First-principles data

1. the reaction TiHCl3* + H* → TiCl3* + H2* on Al-terminated γ-TiAl(110): harmonic transition-state theory on RPBE//rev-vdW-DF2 (remark: the saddle is only one stage's, and another may be higher; DFT didn't follow the whole path) log10 of the forward rate constant in s⁻¹ (200 °C, per site at unit coverages) -0.9, log10 of the forward rate constant in s⁻¹ (300 °C, per site at unit coverages) 1.7, log10 of the forward rate constant in s⁻¹ (400 °C, per site at unit coverages) 3.4
2. the reaction CH3CHC(O)CCHCHC* → CH3CC(O)CCHCHC* + H* on Ir(111): harmonic transition-state theory on rev-vdW-DF2 (remark: this method missed its lab check on barriers) log10 of the forward rate constant in s⁻¹ (200 °C) 9.3, log10 of the forward rate constant in s⁻¹ (300 °C) 10.1, log10 of the forward rate constant in s⁻¹ (400 °C) 10.6, log10 of the backward rate constant in s⁻¹ (300 °C, per site at unit coverages) 7.8
3. the reaction BHN(C(CH3)(NCH3))(CH3)* → BN(C(CH3)(NCH3))(CH3)* + H* on Cu(111): harmonic transition-state theory on RPBE//rev-vdW-DF2 log10 of the forward rate constant in s⁻¹ (200 °C) 12.0, log10 of the forward rate constant in s⁻¹ (300 °C) 12.4, log10 of the forward rate constant in s⁻¹ (400 °C) 12.7, log10 of the backward rate constant in s⁻¹ (300 °C, per site at unit coverages) 10.5
4. surface reaction Pt(CH3)2* → Pt(CH2)(CH3)* + H* on the Si-terminated PtSi(011) surface (axes b < a < c): harmonic transition-state theory on optB88-vdW//rev-vdW-DF2 (remark: the same calculation in rev-vdW-DF2 missed its lab check on barriers; a pose with a barely broken bond is lower) log10 of the forward rate constant in s⁻¹ (200 °C) -3.1, log10 of the forward rate constant in s⁻¹ (300 °C) -0.4, log10 of the forward rate constant in s⁻¹ (400 °C) 1.5